DFT results

Q: What does PBEsol give for trigonal Ba2NbS6Si (space group P-3m1, #164)?
A: The formation energy from the elements is -1.37 eV/atom.

Q: What does PBE+D3 give for monoclinic As3Ga4In4P5 (space group Cm, #8) (remark: doubtful: it includes the strain energy of another functional's geometry)?
A: The formation energy from the elements is -0.31 eV/atom.

Experimentally, GeS (Pnma) has a formation enthalpy of -69 kJ/mol (298 K).
Q: What does PET-MAD-S 1.6 (machine-learned potential) give for cubic GeS (space group F-43m, #216) (remark: doubtful: it includes the strain energy of another functional's geometry)?
A: The formation energy from the elements is 0.10 eV/atom.

Q: What does PBEsol give for hexagonal AlGaIn2S6 (space group P-6m2, #187)?
A: The formation energy from the elements is -0.65 eV/atom.

Q: What does PBE give for monoclinic InNb2O8Sc (space group P2, #3) (remark: doubtful: it includes the strain energy of another functional's geometry)?
A: The formation energy from the elements is -2.76 eV/atom.

Q: What does PW91 give for monoclinic TaW5 (space group P2/m, #10)?
A: The formation energy from the elements is -0.06 eV/atom.

Q: What does PBE give for CoFe (space group R-3m)?
A: The formation energy from the elements is 0.06 eV/atom.

Task: estimate the PET-MAD-S 1.6 (machine-learned potential) result for SiGeSeS3 (space group P1).
Answer: formation energy from the elements -0.55 eV/atom

Task: estimate the PBE+D3(BJ) result for monoclinic MgS10Zn (space group C2/m, #12).
Answer: formation energy from the elements -0.19 eV/atom

Q: What does PBEsol+D3 give for Na2Li2OI2 (space group I4/mmm)?
A: The formation energy from the elements is -1.64 eV/atom.

Q: What does PBE give for tetragonal InO4V (space group I41/a, #88) (remark: doubtful: it includes the strain energy of another functional's geometry)?
A: The formation energy from the elements is -1.92 eV/atom.

Q: What does LAK give for HfTi3Si4 (space group Pm) (remark: doubtful: it includes the strain energy of another functional's geometry)?
A: The formation energy from the elements is -0.71 eV/atom.

Q: What does PBEsol+D3(BJ) give for trigonal SSeSn (space group P3m1, #156) (P3m1 ordering, 10% unlike pairs) (remark: doubtful: it includes the strain energy of another functional's geometry)?
A: The formation energy from the elements is -0.46 eV/atom.

Q: What does SevenNet-l3i5 (machine-learned potential) give for NbFeCo3Cu3 (space group P-4m2)?
A: The formation energy from the elements is 0.04 eV/atom.

Task: estimate the LDA result for tetragonal AlNbRu2 (space group P4/mmm, #123).
Answer: formation energy from the elements -0.57 eV/atom

Task: estimate the PBEsol result for In4Se3S (space group P3m1) (remark: doubtful: it includes the strain energy of another functional's geometry).
Answer: formation energy from the elements -0.49 eV/atom